{"compound": "Ru migration along a Σ3 [1-10](111) symmetric tilt boundary of bcc-Mo", "method": "PBEsol", "remark": "the same calculation in r2SCAN missed its lab check", "total activation energy for diffusion along [1-10] [eV]": 2.24, "total activation energy for diffusion along [11-2] [eV]": 2.24, "activation energy difference relative to bulk diffusion, along the easiest direction [eV]": -1.52, "ΔQ + E_seg for the direction of lowest activation energy, with ΔQ = Q_gb − Q_bulk [eV]": -2.63}
{"compound": "non-crystalline Ga-Zn oxide of metal composition Ga:Zn = 5:1", "system": "Zn atom (bonded to 4 O; 3.64 Å from the defect) at an O vacancy (charge 0; the missing O was bonded to 2 Ga and 1 Zn; nearest metals Ga at 1.2 Å, Ga at 1.6 Å, Zn at 2.5 Å, Ga at 3.1 Å and Ga at 3.3 Å)", "method": "HSE06 on r2SCAN geometries", "remark": "such values missed their lab check; a learned potential made the glass", "C_Q (e²qQ/h) of ⁶⁷Zn [MHz]": -16.9}
{"compound": "amorphous phase of In-Ga-Zn-O with 3:2:1 cation stoichiometry", "system": "O atom (neighbours Ga at 1.82 Å (which has 5 O), Zn at 1.91 Å (4 O), Zn at 1.93 Å (5 O)), defect-free, melt-quenched sample 4, broadened by 1 eV, energy scale aligned to the experimental peak of ZnO", "method": "LAK with a full core hole on r2SCAN geometries", "remark": "such values missed their lab check; a learned potential made the glass", "O K-edge absorption onset at a cross section of 0.25 Mb [eV]": 532.43, "O K-edge XAS intensity-weighted average energy (IWAE, 528–548 eV) [eV]": 538.68, "O K-edge XAS peak position (1st of 3 peaks) [eV]": 534.8, "energy of the 2nd of 3 peaks in the O K-edge XANES [eV]": 540.4, "O K-edge photoabsorption peak location (no. 3 of 3) [eV]": 544.4}
{"compound": "(100) surface of Si0.5Ge0.5 in the 2×1 reconstruction with one Cl at each end of every dimer", "system": "etch step (*Si)SiCl3 + *Ge-Cl → *Si-*Ge + SiCl4(g), where the two that stay were already bonded before the step (SiCl4 leaving, with a neighbour's Cl; once the site has reacted with 2 Cl2), starting coordination of the Si site: 3 Cl at 2.05, 2.05, 2.06 Å + 1 Si at 2.46 Å, scissile bond 2.46 Å, A_cell = 1.22 nm²", "method": "rev-vdW-DF2//r2SCAN+rVV10", "remark": "r2SCAN+rVV10 missed its lab check on desorption; includes a rearrangement after desorption; includes the strain of a crowded layer; may include the relief of strain in an etched pit; one random arrangement of the alloy", "energy required to desorb the volatile reaction product [eV]": -0.31}
{"compound": "amorphous Ga-Zn oxide (Ga:Zn = 1:1)", "system": "Zn atom (bonded to 4 O at 1.91 to 2.07 Å), defect-free, quenched sample 5", "method": "HSE06 on r2SCAN geometries", "remark": "such values missed their lab check; a learned potential made the glass", "C_Q (e²qQ/h) of ⁶⁷Zn [MHz]": -24.0}
{"compound": "glassy Ga2O3", "system": "O atom (bonded to 3 Ga; 3.24 Å from the defect) at an O vacancy (charge +2; the missing O was bonded to 3 Ga; nearest metals Ga at 2.4 Å, Ga at 2.7 Å, Ga at 2.8 Å, Ga at 3.0 Å and Ga at 3.0 Å)", "method": "r2SCAN", "remark": "such values missed their lab check; a learned potential made the glass", "electric quadrupole coupling constant C_Q of the O-17 nucleus [MHz]": 6.63, "asymmetry parameter of the nuclear quadrupole interaction": 0.67}
{"compound": "NbSi2", "space_group": "P6222", "system": "B migration by the interstitial mechanism, in the fastest direction, within the (001) plane, under 1 bar each of B2H6 and H2, as if the solution stayed dilute and no compound formed", "method": "PBEsol + harmonic transition-state theory on rescaled r2SCAN geometries and vibrations", "remark": "not checked against measurements; beyond the dilute limit, so only a formal value", "base-10 logarithm of the permeability in atoms per meter per second at 400 °C": 5.1, "base-10 logarithm of the permeability in atoms per meter per second at 800 °C": 13.7}
{"compound": "surface step AlH(N(CH3)3)* → AlH* + N(CH3)3* on the Al/Ru-terminated RuAl(110) surface", "method": "RPBE//rev-vdW-DF2", "forward activation barrier from the adsorbed reactant [eV]": 1.11}
{"compound": "amorphous In-Ga-Zn oxide (In:Ga:Zn = 3:1:1)", "system": "O atom (bonded to 1 In and 2 Ga; 3.42 Å from the defect) at an O vacancy holding one H (charge +1; as H on metal; the missing O was bonded to 3 In and 1 Zn; nearest metals In at 2.1 Å, In at 2.2 Å, Zn at 2.2 Å, In at 2.4 Å and Ga at 2.9 Å)", "method": "r2SCAN", "remark": "such values missed their lab check; a learned potential made the glass", "electric quadrupole coupling constant C_Q of the O-17 nucleus [MHz]": 5.23, "asymmetry parameter of the nuclear quadrupole interaction": 0.80}
{"compound": "wurtzite-phase AlN (0001) layer between two grounded Ti-terminated TiN (111) contacts", "system": "8 cation planes thick, rock-salt TiN strained to fit the film, abrupt single-domain model, with 1/3 N added for each outermost cation at its top interface", "method": "TASK on r2SCAN+rVV10 geometries", "remark": "not checked against measurements; such voltages were far off in lab checks, mostly with the wrong sign", "built-in voltage V_bi (top minus bottom electron barrier, D = 0) [V]": 0.72}
{"compound": "Ga vacancy near the GaAs(110)/HfO2 interface", "system": "in GaAs, 3.3 Å off interface 2, lower face (110) of GaAs against HfO2, bonded to 4 As", "method": "HSE06", "remark": "one site in one model; a broken-symmetry spin state", "total spin moment in charge state -1 [μ_B]": 0.00, "d_min(As–As) across the vacancy, q = -1 [Å]": 3.42, "largest Hirshfeld atomic magnetic moment, on As, in charge state -1 [μ_B]": 0.52}
{"compound": "GaAs (gallium arsenide)", "system": "oxygen-hydrogen pair (O_As–H_i), spin magnetic moments of 0 and 1 μB in charge states +2 and +1, respectively", "method": "HSE06", "remark": "one charge is never the lowest (negative U); such energies were too low in their lab check", "vertical optical emission energy, conduction band to defect, charge +2 before capture [eV]": 0.25, "Franck-Condon photoionization energy for electron release from charge +1 [eV]": 1.34, "E_abs for hole photoemission to the valence band from q = +2 (vertical) [eV]": 1.10}
{"compound": "SiH2Cl2* → SiH2Cl* + Cl* on O-precovered, Si-terminated tetragonal WSi2(112) (12.9 O/nm²)", "system": "lateral cell area: 1.24 nm²", "method": "rev-vdW-DF2", "remark": "not checked against measurements; the surface itself rearranges; may include a further rebuilding of the surface", "reaction energy with each species adsorbed separately [eV]": -0.31}
{"compound": "non-crystalline In-Ga oxide of metal composition In:Ga = 1:2", "system": "In atom (bonded to 5 O; 3.68 Å from the defect) at interstitial H (charge -1; as H on metal; nearest metals Ga at 1.7 Å, Ga at 1.9 Å, In at 3.3 Å, Ga at 3.4 Å and Ga at 3.4 Å)", "method": "r2SCAN", "remark": "not checked against measurements; a learned potential made the glass; usually not the lowest form at this charge; without the cell's charged background, about 0.2 eV higher per unit of positive charge; with the core hole its sign may differ", "initial-state ΔBE(In 1s) vs. the In mean in the defect-free film [eV]": 0.31, "initial-state In 1s core-level binding energy shift relative to the same atom in the defect-free structure [eV]": -0.10}
{"compound": "hydroxylated anatase TiO2(001), with 4.7 terminal OH per nm²", "system": "surface Ti atom (bonded to 5 O, and to O of the adsorbate; 1.3 Å below the adsorbate-free surface's top heavy atom) beside the adsorbed product of the step O-TiI3* + H2O → O-TiI2(OH)* + HI (earlier: TiI4 binds at O-H and loses I as HI), coverage 0.78 per nm²", "method": "r2SCAN ΔSCF on r2SCAN+rVV10 geometries", "remark": "its lab check passed, but had no case like this; the real surface's full reconstruction is left out; the product may have lower forms; less sure for a transition metal in a compound", "initial-state contribution to the Ti 2p3/2 core-level shift relative to the substrate peak [eV]": -0.12}
{"compound": "aqueous-phase rupture of the Si–Ge linkage in Si(OH)3-GeH3, a cluster mimicking SiGe, by OH⁻ in the presence of N(CH3)4⁺", "system": "1 M pre-complexed etchant, +3 explicit H2O, associative route", "method": "PBE0-D3(BJ)/SMD//B3LYP-D4", "remark": "this method missed its lab check", "Gibbs energy change ΔG for forming the prereaction complex from the separated reactants at 25 °C [kJ/mol]": -26.1, "ΔG of TS1 for Si-O bond formation at 25 °C with respect to the separate reactants [kJ/mol]": 36.3, "G_rel of the 1st intermediate (adduct, T = 25 °C, referenced to separated reactants) [kJ/mol]": 2.6, "ΔG(isolated reactants → transition state 2) for cleavage of the Si–Ge bond at 25 °C [kJ/mol]": 5.8, "ΔG of the second intermediate vs. separated reactants (bond broken, new group bound to the center, 25 °C) [kJ/mol]": -50.8, "G(TS3, H transfer) − G(isolated reactants) at 25 °C [kJ/mol]": -34.8}